Calculated properties

According to LAK on r2SCAN geometries, an O atom (of a hydroxyl; neighbours Zn at 2.01 Å (which has 4 O), Zn at 2.06 Å (4 O), In at 2.34 Å (6 O); H at 0.968 Å; 0.97 Å from the defect) at interstitial H (charge -1; as a hydroxyl; nearest metals Zn at 2.6 Å, Zn at 2.7 Å, Zn at 2.8 Å, In at 2.9 Å and In at 3.3 Å) in amorphous InGaZnO4 (cooled at 270 K/ps) (remark: such values missed their lab check; a learned potential made the glass; metals trap two of the electrons, and in HSE06 such forms are almost never as stable as charge +1; includes a lasting rearrangement of the glass) has a C_Q (e²qQ/h) of ¹⁷O of -6.84 MHz and an EFG asymmetry parameter η of 0.44.